Calculated properties

Within r2SCAN, orthorhombic CuSO4 in Pnma is found to have a DOS effective mass md* of the conduction band of 5.5 m_e, a conduction-band effective DOS at room temperature of 3.2e+20 cm⁻³, an energy separation to the next conduction band of the same spin of 0.03 eV, a mh of 5.5 m_e, a DOS effective mass m*_DOS (holes) of 9.8 m_e and a VB effective density of states at room temperature of 7.7e+20 cm⁻³.
Within r²SCAN+rVV10, trigonal PmCaCsBr6 in P-31c is found to have a DOS effective mass md* of the conduction band of 13 m_e, a conduction-band effective DOS at room temperature of 1.2e+21 cm⁻³, an energy distance from the lowest conduction band to the next of 0.00 eV, a mh of 4.7 m_e, a DOS effective mass m*_DOS (holes) of 11 m_e and a VB effective density of states at room temperature of 9.2e+20 cm⁻³.
TaO(AsO4) in Pnma was studied in r2SCAN, where its DOS effective mass md* of the conduction band equals 2.8 m_e, its conduction-band effective DOS at room temperature equals 1.2e+20 cm⁻³, its energy distance from the lowest conduction band to the next equals 0.00 eV, its mh equals 2.6 m_e, its DOS effective mass m*_DOS (holes) equals 7.3 m_e and its VB effective density of states at room temperature equals 4.9e+20 cm⁻³.
Within r²SCAN+rVV10, triclinic C2H9N4O5P in P-1 is found to have a DOS effective mass md* of the conduction band of 8.9 m_e, a conduction-band effective DOS at room temperature of 6.7e+20 cm⁻³, an energy distance from the lowest conduction band to the next of 0.13 eV, a mh of 7.1 m_e, a DOS effective mass m*_DOS (holes) of 10 m_e and a VB effective density of states at room temperature of 8.4e+20 cm⁻³.
tetragonal TaHfScO6 in P42nm was studied in r2SCAN, where its DOS effective mass md* of the conduction band equals 6.1 m_e, its conduction-band effective DOS at room temperature equals 3.8e+20 cm⁻³, its energy distance from the lowest conduction band to the next equals 0.00 eV, its mh equals 2.1 m_e, its DOS effective mass m*_DOS (holes) equals 2.1 m_e and its VB effective density of states at room temperature equals 7.5e+19 cm⁻³.
Within r²SCAN+rVV10, Tl2Sr3Cl8 in C2/m is found to have a DOS effective mass md* of the conduction band of 0.61 m_e, a conduction-band effective DOS at room temperature of 1.2e+19 cm⁻³, an energy distance from the lowest conduction band to the next of 0.52 eV, a mh of 3.0 m_e, a DOS effective mass m*_DOS (holes) of 4.8 m_e and a VB effective density of states at room temperature of 2.6e+20 cm⁻³.
Within r²SCAN+rVV10, orthorhombic UBiLiS4 in Imma is found to have a DOS effective mass md* of the conduction band of 4.9 m_e, a conduction-band effective DOS at room temperature of 2.7e+20 cm⁻³, an energy separation to the next conduction band of the same spin of 0.00 eV, a mh of 2.4 m_e, a DOS effective mass m*_DOS (holes) of 6.2 m_e and a VB effective density of states at room temperature of 3.9e+20 cm⁻³.
Within r2SCAN, Al2GeS in I-42d is found to have a DOS effective mass md* of the conduction band of 0.57 m_e, a conduction-band effective DOS at room temperature of 1.1e+19 cm⁻³, an energy distance from the lowest conduction band to the next of 0.00 eV, a mh of 0.69 m_e, a DOS effective mass m*_DOS (holes) of 2.1 m_e and a VB effective density of states at room temperature of 7.6e+19 cm⁻³.